Computed values

| formula | space group | case | functional | result |
|---|---|---|---|---|
| tetragonal RuFe2Pd | P4/mmm | - | MACE-MPA-0 (machine-learned potential) | VRH shear modulus G 44.60 GPa; isotropic Young's modulus in the Voigt–Reuss–Hill (VRH) scheme 122.8 GPa; c11 185.5 GPa; c12 169.0 GPa; c13 159.3 GPa; c33 167.7 GPa |
| Nb4P2O | P-6m2 | at 2 GPa | PBEsol | volume per atom 15.2 Å3/atom |
| rhombohedral CsGeBr3 | - | fixed CsGeCl3 cell | GW (G0W0 from PBE) | calculated minimum direct band gap 1.380 eV |
| trigonal GaSc2N3 | P3m1 | - | r2SCAN0 | calculated E_gap 4.19 eV |